the reaction SiH(CH3)3* → SiH(CH3)2* + CH3* on Mo(110) precovered with 2.3 acac per nm² (1.75 nm² cell, acac: acetylacetonate) was studied in harmonic transition-state theory on r2SCAN+rVV10//rev-vdW-DF2 (remark: the same calculation in rev-vdW-DF2 missed its lab check on clean surfaces' barriers; the layer has a lower arrangement that the search missed; only an estimate, as no saddle converged; may be too fast, as any rise to the separated fragments isn't counted; further bonds break past the saddle), where its log10(kf/s⁻¹) at 200 °C equals 0.5, its log10(kf/s⁻¹) at 300 °C equals 2.2, its log10(kf/s⁻¹) at 400 °C equals 3.5 and its log10(reaction probability per collision from the gas) at 300 °C, site blocking by the layer ignored equals -9.8.
interstitial C at the coincidence interface of Al-terminated θ-CuAl2(001) with TiN(001) (area per solute 0.72 nm², supercell with 1:4 surface cells, rotation angle 0°, in-plane strains in TiN of 0.3% and 0.3%) was studied in RPBE (remark: the same calculation in r2SCAN missed its lab check; an idealized interface, with no sites tried inside the TiN), where its Rice-Wang strengthening energy per solute atom (positive = strengthening, negative = embrittling), solute remaining on the TiN surface equals 1.00 eV.
Within HSE06 on r2SCAN geometries, a Zn atom (neighbours O at 1.91, 1.94, 1.98 and 2.14 Å; nearest metal Ga at 2.76 Å; 2.2 Å from the defect) at interstitial H (charge +1; as a hydroxyl; nearest metals Zn at 2.2 Å, Zn at 2.5 Å, Ga at 2.7 Å, Zn at 2.7 Å and Ga at 2.8 Å) in a-GaZnO (Ga:Zn = 1:1) (remark: such values missed their lab check; a learned potential made the glass; includes a lasting rearrangement of the glass) is found to have an electric quadrupole interaction constant C_Q(⁶⁷Zn) of 27.0 MHz and an asymmetry parameter of the nuclear quadrupole interaction of 0.87.
Within DD-RSH-CAM, a Pb substitutional on Sb in rhombohedral antimony(III) telluride (space group R-3m) (remark: this method missed its lab check) is found to have a maximum stable charge state, q_max of 0.00 e and a lowest stable defect charge state of -1 e.
Within r2SCAN+rVV10//rev-vdW-DF2, the bond-breaking step H₂O* → OH* + hydrogen adatom on rhodium (211) with a preadsorbed CH₂CHCH₂ density of 2.8 nm⁻² (lateral cell area: 1.07 nm²) (remark: the same calculation in rev-vdW-DF2 missed its lab check on clean surfaces' barriers; the slab's lower magnetic state isn't used) is found to have a transition-state energy relative to the adsorbed reactant of 0.77 eV, a reverse activation energy relative to the separately adsorbed products of 1.09 eV and a ΔΔE_TS (covered − clean, each vs. gas phase) of 0.30 eV.
An interstitial copper atom at a (0001) triple Shockley fault (3SSF) with (5,3) stacking in silicon carbide (SiC) (space group P6₃mc) (4H, Zhdanov sequence towards the Si face, q = +1) was studied in r2SCAN (VASP) (remark: not checked against measurements; uncertain by about 0.01 eV from the potential step across the fault), where its fault segregation energy, minimum-energy site near the middle of the polar fault, negative for attraction, relative to the guest's lower-energy side equals 0.047 eV.
Within harmonic transition-state theory on r2SCAN+rVV10//rev-vdW-DF2, the reaction Ru(CH2CHCHCH2)(PhEt)* → Ru(cyclo[C(CHCH3)CHCHCHCHCH])(CH2CHCHCH2)* + H* on Ru(0001) precovered with 5.0 O per nm² (1.59 nm² cell, PhEt: ethylbenzene) (remark: the same calculation in rev-vdW-DF2 missed its lab check on clean surfaces' barriers; may be too fast, as any rise to the separated fragments isn't counted) is found to have a log10(reaction probability per collision from the gas) at 300 °C, site blocking by the layer ignored of 0.0.
Within rev-vdW-DF2, an ordered monolayer of the amine C10H6F17N (R-NH2 → RNH2*, R = 1H,1H,2H,2H-perfluorodecyl) on ZrO₂(001) (monoclinic, clean surface) (surface density 3.73 molecules per nm², 1 in each cell) (remark: this kind of calculation missed its lab check; such tilts were far too large) is found to have a polar angle of the tail axis measured from the substrate normal of 8 deg.
Within HISS, an Au substitutional on Si in zincblende Si₀.₅Ge₀.₅ (space group F-43m) (alloy with ordered site occupancy, spin-only moment 2 μ_B at charge state +1, 1 μ_B at charge state 0) (remark: the spin is unsure; from an extrapolated curve; such barriers missed their lab check, and real ones can be far lower) is found to have a classical hole capture barrier at charge 0 from the configuration coordinate diagram of 0.04 eV.
The band of the Ga-O stretch of OH bonded to Ga (mixed with the bend of OH bonded to two Zn; the lower in wavenumber of 2 such; 2 modes per cell) at the reacting site before the step O-H* + WF6 → O-WF5* + HF on a-InGaZnO₄ terminated by OH at an areal density of 6.9 nm⁻² (A_cell = 1.2 nm²) was studied in r2SCAN+rVV10 (remark: such values missed their lab check in r2SCAN+rVV10; one small patch, and a learned potential made the glass), where its lowest harmonic frequency in the band equals 616 1/cm, its harmonic wavenumber of the highest mode in the band equals 635 1/cm, its harmonic infrared absorption frequency for surface-normal polarisation equals 623 1/cm and its harmonic frequency for in-plane polarization equals 616 1/cm.
Within r2SCAN+rVV10, Bi_6 on bare CoSi₂(111) terminated by a Si-Co-Si trilayer (lowest-energy 3D or upright configuration) is found to have a closest Bi···Bi contact within the cluster of 3.00 angstrom, a shortest bond length to surface Co of 2.66 angstrom, a Bader charge transfer from the cluster to the support (positive when the cluster loses electrons) of 0.67 e, a net Hirshfeld spin moment of the cluster of 0.0 μB and a cluster/support interaction energy with the isolated cluster kept at its adsorbed geometry (positive for attraction) of 12.39 eV.
Within DFT-HSE06, C substituting for Si near the interface of nitrided SiO₂ with 4H-SiC(11-20) (0.9 Å into the 4H-SiC from interface 1, at a site bonded to 1 C + 2 N + 1 O) (remark: one site in one model; one charge is only metastable; this method missed its lab check) is found to have a vertical +2 → +1 trap level referenced to the VBM of 4H-SiC of -0.11 eV, an E_rel (q: +2 → +1, after the vertical transition) of 0.32 eV and a ΔQ = (Σ mi ΔR_i²)^½ between charge states +2 and +1 of 1.0 amu^½ Å.
the ALD surface step N₂H₄* + Cl* → NH₂NH* + HCl* on Ir(111) with 7.8 nm⁻² of preadsorbed Cl (lateral cell area: 1.03 nm²) was studied in harmonic transition-state theory on optB88-vdW//rev-vdW-DF2 (remark: the same calculation in rev-vdW-DF2 missed its lab check on clean surfaces' barriers; the barrier may be too high, as the path starts above the reactants' lowest state; the layer rearranges into a higher form than its reference, and a lower one may exist; the search may have missed a lower arrangement of the layer), where its log10 of the reverse rate constant in s⁻¹ at 300 °C, per site at unit coverages equals 9.8.
Within DD-r2SCAN, a S substitutional on As neighboring an As-site vacancy in zincblende gallium arsenide (space group F-43m) (spin state with total moment 0 μB for defect charge 0 and 1 μB for defect charge -1) (remark: the same atoms are lower as another defect; it has rearranged away from the named sites) is found to have a ΔQ in the one-dimensional configuration coordinate diagram (0/-1) of 17.17 amu^½ Å and a maximum ionic displacement between the 0 and -1 charge states of 1.75 angstrom.
Within r2SCAN+rVV10, the reaction N-H* + Sn(tBu)(NMe2)3 → N-Sn(tBu)(NMe2)2* + HNMe2 (first ligand exchange) on β-Si₃N₄(0001) with NH₂ at 6.0 × 10¹⁴ cm⁻² and NH at 6.0 × 10¹⁴ cm⁻² (lateral cell size 1.50 nm²) is found to have a vacuum-referenced highest occupied level of the reacted slab once any volatile product has desorbed of -4.22 eV, a vacuum-referenced LUMO level of the slab after the step and desorption of any gaseous product of -0.63 eV and a reaction-induced change in the cell's outward surface dipole, with any gaseous byproduct removed, relative to the surface before the step of 0.01 e Å.
SiHCl₂ on Co/Si-terminated CoSi(100) with 13.7 preadsorbed Si atoms per nm² (lateral cell area: 1.17 nm²) was studied in r2SCAN+rVV10//rev-vdW-DF2 (remark: the same calculation in rev-vdW-DF2 missed its lab check on clean surfaces; the slab's lower magnetic state isn't used), where its ΔEf (vs. HCl(g), SiH₄(g), H₂(g)) equals -2.56 eV and its ΔΔE_ads vs. clean surface (positive = weaker binding) equals 0.85 eV.
Within ωB97X-D3(BJ), the transition state on the gas-phase abstraction pathway from Al(CH₃)₂Cl + Br to Al(CH₂)(CH₃)Cl + HBr (S = 1/2 pathway) is found to have an interatomic distance R(C-H) of the cleaving bond of 1.97 angstrom, a MBO(C–H) for the breaking bond of 0.12, a bond-forming Br···H distance of 1.47 angstrom and a MBO(Br···H) for the bond being formed of 0.83.
Within HISS + transition-state theory with a kT/h prefactor, a three-coordinated Si dangling-bond site (all three neighbours O) near the interface of SiO₂ on a Si(001) substrate, interface model 3 (3.6 Å into the amorphous SiO2 from interface 2, total charge 0, reaction: Si-H + HCl → Si-Cl + H2) (remark: one path at one site in one model; not checked against measurements) is found to have a log10 kf (kf in s⁻¹, ZPE-corrected) at 125 °C of -9.5, a log10 kf (kf in s⁻¹, ZPE-corrected) at 400 °C of -0.1, a decadic logarithm of the ZPVE-corrected rate constant of the reverse reaction in s⁻¹ at 125 °C of -15.4 and a decadic logarithm of the ZPVE-corrected rate constant of the reverse reaction in s⁻¹ at 400 °C of -3.6.
Within LAK on r2SCAN geometries, an O atom (bonded to 2 In and 2 Ga; 3.88 Å from the defect) at two interstitial H from a split H2 (charge 0; as one H on metal and a hydroxyl; the metals nearest to either H are In at 1.9 Å, In at 2.4 Å, Ga at 2.4 Å, In at 2.5 Å and In at 2.9 Å) in amorphous In-Ga oxide (In:Ga = 3:1) (remark: such values missed their lab check; a learned potential made the glass) is found to have a ¹⁷O quadrupolar coupling constant C_Q of 2.56 MHz.
An added O atom (bonded to 3 In at 2.06 to 2.13 Å; 2.2 Å into the amorphous InGaZn4O7 from the interface) at interstitial O (charge -2; 2.2 Å into the amorphous InGaZn4O7 from the interface) in a stack of amorphous Al2O3 on amorphous InGaZn4O7 was studied in r2SCAN ΔSCF on HSE06 geometries (remark: atoms' shifts narrowly missed their lab check; one small model of the interface; includes a wider rearrangement of the stack), where its O 1s BE shift (reference: mean peak position inside the amorphous InGaZn₄O₇, defect absent) equals -1.11 eV.
Ta diffusing interstitially in c-boron arsenide (path: the lowest for long-range travel, charge 0) was studied in DFT-r2SCAN (remark: not checked against measurements), where its migration energy equals 3.16 eV.
An O atom (neighbours Ga at 1.92 Å (which has 4 O), Ga at 1.93 Å (4 O), Zn at 2.22 Å (4 O), Zn at 2.25 Å (4 O); 1.72 Å from the defect) at an O vacancy (charge +2; the missing O was bonded to 2 Ga and 1 Zn; nearest metals Ga at 2.0 Å, Zn at 2.1 Å, Zn at 2.7 Å, Ga at 3.2 Å and Ga at 3.2 Å) in amorphous oxide with a metal composition of In:Ga:Zn = 2:3:1 was studied in r2SCAN with half a core hole (remark: such values missed their lab check; a learned potential made the glass; includes a lasting rearrangement of the glass), where its O K-edge absorption onset shift relative to the same atom without the defect equals 0.27 eV and its ΔE_centroid (O K-edge XAS, relative to the same atom without the defect) equals -0.20 eV.
Interstitial O next to a vacancy of Al in Al8Mo3 (space group C2/m) (vacancy on the 4i Al site whose nearest neighbor is Mo at 2.55 Å, cell with β = 101°) was studied in DFT-r2SCAN, where its point-defect relaxation volume from a 220-site supercell calculation equals -2.0 Å^3, its separation between the defect atom and its nearest Al neighbour equals 1.78 angstrom and its O defect to vacant-site-center distance equals 1.51 angstrom.
gaseous GaBr3(thf) (name: tribromo(tetrahydrofuran)gallium) was studied in binary-encounter-Bethe (BEB) theory on G0W0 levels//ωB97X-D3(BJ) (remark: not checked against measurements), where its electron-impact total ionization cross section (TICS) at 100 eV equals 26.3 Å², its electron-impact total ionization cross section (TICS) at 200 eV equals 20.7 Å², its electron-impact total ionization cross section (TICS) at 500 eV equals 12.2 Å² and its electron-impact total ionization cross section (TICS) at 1000 eV equals 7.45 Å².